In the lab, CuLaO2 (R-3m) shows a bulk modulus of 154 GPa (delafossite, rhombohedral, powder, high-pressure XRD). Calculations on 3R-CuLaO2 with r2SCAN yield a bulk modulus B of 108 GPa.
With PBE, we obtain for B7H3O9 (R3) a mean atomic volume of 27.0 A^3/atom.
With r2SCAN+D4, we obtain for F5ISi (Cm) a net spin moment of 0.00 μB per atom.
With r2SCAN+U, we obtain for F6FeHgRb (F-43m) a largest local moment of 4.07 μ_B, a magnetization of 0.00 T and an E(lowest non-FM order) − E(FM) of -19 meV per magnetic atom.